At the HSE06 level, Cl on O's site next to Ga on Zr's site in monoclinic ZrO2 (P21/c) (charge -1, spin 1/2, on the O site with 3 Zr at a mean 2.09 Å, about C1 symmetry, nucleus: Zr with 6 O at 2.12 to 2.29 Å and 1 Cl at 2.51 Å, with the most spin) (remark: hardly checked against measurements for such a metal; this charge is never the stable one; the orbital term is left out, and may be large; the isotropic part lacks core polarization) shows a ⁹¹Zr dipolar hyperfine term T (A∥ = a_iso + 2T) of -11.2 MHz.

At the PBEsol on HSE06 geometries level, an oxygen vacancy paired with substitutional tantalum on the hafnium site in ordered Hf0.5Zr0.5O2 (Pc) (polar orthorhombic phase, Hf and Zr in alternate (001) planes, charge -2, spin 1/2, on the O site with 1 Hf and 2 Zr at a mean 2.11 Å, about C1 symmetry, nucleus: Zr with 6 O at 2.16 to 2.46 Å and 1 Ta at 2.83 Å, 2.83 Å from the atom with the most spin) (remark: hardly checked against measurements for such a metal; the isotropic part lacks core polarization) shows a ⁹¹Zr dipolar hyperfine term T (A∥ = a_iso + 2T) of 4.92 MHz.